Simulation summary

ALD surface step MoCl<sub>4</sub>* + Si* → MoCl<sub>3</sub>* + SiCl* on Mo(110) with 10.7 nm⁻² of preadsorbed Si, in-plane cell area 1.12 nm² by rev-vdW-DF2 (remark: the saddle has no imaginary mode on a rigid slab; the surface itself rearranges) → Mo-Cl distance in the transition state (breaking bond) 2.70 Å, Cl-Si distance in the transition state (forming bond) 2.89 Å, net Bader charge on the adsorbate in the transition state -1.46 e, zero-point correction to the forward barrier 0.01 eV